{"formula": "La2BiO2", "sg": "I4/mmm", "xc": "DFT-r2SCAN", "average volume per atom [Å³ per atom]": 24}
{"formula": "ordered NaInBiSb2.5As0.5", "sg": "P21/m", "xc": "DFT-r2SCAN", "average volume per atom [Å³ per atom]": 33}
{"formula": "bcc sulphur hexafluoride(111) surface", "sg": "Im-3m", "xc": "r2SCAN+rVV10", "γ_surf [J/m²]": 0.1}
{"formula": "Cu2 Ni1 O2", "sg": "C2/c", "xc": "r2SCAN+U", "bulk modulus K [GPa]": 82}
{"formula": "Ag2 Al3 Ca1", "sg": "P6/mmm", "xc": "DFT-r2SCAN", "ratio of the second-largest to the largest principal plasma energy": 0.98, "flat-surface solar absorptance [%]": 37, "−ε_1/ε_2 at 1064 nm": 0.00, "R(1064 nm) [%]": 53, "variation of reflectance R with polarisation at 1064 nm [points]": 9}
{"formula": "rock salt lanthanum monotelluride", "sg": "Fm-3m", "xc": "DFT-PBEsol", "net spin moment [μB/atom]": 0.0}
{"formula": "HfV3O8", "sg": "Pc", "case": "temperature: 300", "xc": "Boltzmann equation in r2SCAN+U", "mean phonon Γ/ω (r2SCAN+U, 300 K) [%]": 2.0, "relative contribution of phonon coherences to the lattice thermal conductivity at 300 K (BTE, r2SCAN+U) [%]": 17.00}
{"formula": "ordered Ge0.5Si0.5O2", "sg": "Cmmm", "xc": "TASK", "calculated energy difference ΔE_g between the smallest direct and fundamental band gaps in TASK [eV]": 0.00}